Simulation summary

Within DFT (PBEsol), Tl2MnCl5Br in I4mm is found to have a heat of formation of -1.0 eV per atom.